Simulation summary

compound & system & method & remark & min E$_{seg}$ vs. substitutional solute in bulk Mo (E$_{seg}$ < 0: segregation favored) [eV] \\
\hline
Pt at the Σ9 symmetric tilt boundary with GB plane (221) and tilt axis [1$\bar{1}$0] in bcc Mo & areal solute density 1/0.89 nm⁻² & RPBE & the same calculation in r2SCAN missed its lab check & -1.59 \\